We ran RPBE-D3//r2SCAN+rVV10 on HfCl4 adsorbed on bare In0.5Ga0.5As(110) (coverage 0.69 per nm², intact) (remark: the same calculation in r2SCAN+rVV10 missed its lab check; the alloy is an ordered stand-in) and found that its E_ads (negative for stable adsorption) is -0.94 eV.